First-principles data

According to PBE+D3(BJ), 1T-titanium disulfide ((0001) biaxial strain, ε∥ = +3%) has a DOS within ~0.4 eV of EF of 0.214 states/eV per atom.
According to PBEsol, Sc6CdIn (P-6m2, No. 187) (remark: doubtful) has a DOS within ~0.4 eV of EF of 1.350 states/eV per atom.
According to PBE, Mg3Hf3Tl2 (Amm2, No. 38) has a DOS within ~0.4 eV of EF of 0.621 states/eV per atom.
At the r2SCAN level, a neutral vacant C site in YLuB4C4 (P4/m, No. 83) (40-site supercell) shows a DOS within ~0.4 eV of EF of 0.168 states/eV per atom.
At the PBEsol level, Ti3NbAl2C2 (P3m1, No. 156) shows a DOS within ~0.4 eV of EF of 0.384 states/eV per atom.
According to PBEsol, a neutral vacant N site in titanium nitride (32-site supercell) has a DOS within ~0.4 eV of EF of 0.415 states/eV per atom.
At the r2SCAN+D3(BJ) level, a neutral vacant Nb site in NbWSSe3 (P3m1, No. 156) (24-site supercell) shows a DOS within ~0.4 eV of EF of 0.283 states/eV per atom.
At the optB88-vdW level, a Bi-for-Si substitution (next to 5 Ge and 5 W) in WGeSi (Cm, No. 8) (sublattice concentration 1/12) shows a DOS within ~0.4 eV of EF of 0.221 states/eV per atom.
At the PBEsol level, Al3Ag (Pm-3m, No. 221) shows a DOS within ~0.4 eV of EF of 0.358 states/eV per atom.
At the vdW-DF-cx level, a Nb-for-Ti substitution in ZrTi2N3 (P-3m1, No. 164) (sublattice concentration 1/8) shows a DOS within ~0.4 eV of EF of 0.381 states/eV per atom.
According to PBEsol, a neutral vacant Pd site in PdAu3 (I4/mmm, No. 139) (32-site supercell) has a DOS within ~0.4 eV of EF of 0.331 states/eV per atom.
At the vdW-DF-cx level, a neutral vacant Sn site (site 2 of 2) in ordered Sn0.25Ge0.75 (P3m1, No. 156) (32-site supercell) (remark: doubtful) shows a DOS within ~0.4 eV of EF of 0.233 states/eV per atom.
According to LAK, V6CoNi (Pm-3, No. 200) has a DOS within ~0.4 eV of EF of 0.946 states/eV per atom.
According to PBEsol, W substituting for Hf (site 1 of 3) in Hf3P2 (Pnma) (1 in 24) has a DOS within ~0.4 eV of EF of 0.462 states/eV per atom.
According to r2SCAN, the (11-20) facet of SrPtAs (P63/mmc, No. 194) (6.5 Å thick film) (remark: doubtful) has a DOS within ~0.4 eV of EF of 0.884 states/eV per atom.
At the rSCAN level, HfTi2N3 (I4/mmm, No. 139) shows a DOS within ~0.4 eV of EF of 0.378 states/eV per atom.
At the PBEsol level, an Al-for-Si substitution (next to 2 Si, 3 Ti and 4 Zr) in ordered Zr0.5Ti0.5Si (Pmc21, No. 26) (sublattice concentration 1/16) shows a DOS within ~0.4 eV of EF of 0.385 states/eV per atom.
At the LAK level, In3NPAs (P3m1) shows a DOS within ~0.4 eV of EF of 0.076 states/eV per atom.
At the BLYP level, a neutral Si interstitial in LaPt2Si2 (I4/mmm, No. 139) (25-site supercell) shows a DOS within ~0.4 eV of EF of 0.535 states/eV per atom.
At the r2SCAN level, Mg2ZnCuO4 (Pm, No. 6) shows a DOS within ~0.4 eV of EF of 0.270 states/eV per atom, a spin polarisation near the Fermi level of -88.50 % and a largest atomic spin magnetic moment of 0.635 μB.
At the LDA level, CoWP (Pnma, No. 62) shows a DOS within ~0.4 eV of EF of 0.608 states/eV per atom.
At the optB88-vdW level, ScSbSeTe2 (R3m, No. 160) shows a DOS within ~0.4 eV of EF of 0.056 states/eV per atom.
At the r2SCAN level, LaThIr6B4 (P6/mmm) shows a DOS within ~0.4 eV of EF of 0.338 states/eV per atom and a maximum phonon frequency at Γ (simulation cell) of 671.1 1/cm.
At the PBE level, a Zn-for-Co substitution (7-fold site) in nonacobalt octasulfide (I4/mmm, No. 139) (sublattice concentration 1/18) shows a DOS within ~0.4 eV of EF of 0.521 states/eV per atom.
According to optB88-vdW, PtCuAl4 (R-3m, No. 166) has a DOS within ~0.4 eV of EF of 0.347 states/eV per atom.
According to WC, Heusler Ni2ZnGe has a DOS within ~0.4 eV of EF of 0.531 states/eV per atom.
At the PBE level, Ni6PGa2 (P-62m) shows a DOS within ~0.4 eV of EF of 0.485 states/eV per atom.
According to PBEsol, a Ta-for-Nb substitution in anti-NiAs-type niobium nitride (12.5% Ta substitution) has a DOS within ~0.4 eV of EF of 0.199 states/eV per atom.
According to r2SCAN, a Te-for-Br substitution in Ti2NF2Br (Pmmm, No. 47) (25% Te substitution) has a DOS within ~0.4 eV of EF of 0.326 states/eV per atom.
At the PBEsol level, RhCuAl2 (P4/mmm, No. 123) shows a DOS within ~0.4 eV of EF of 0.315 states/eV per atom.
At the r2SCAN level, hP12-WB2 (P63/mmc) shows a DOS within ~0.4 eV of EF of 0.263 states/eV per atom.
According to PBE, a neutral Ge vacancy (next to 1 Ge and 3 Sn) in SnGe2 (P3m1) (24-atom cell) has a DOS within ~0.4 eV of EF of 0.260 states/eV per atom.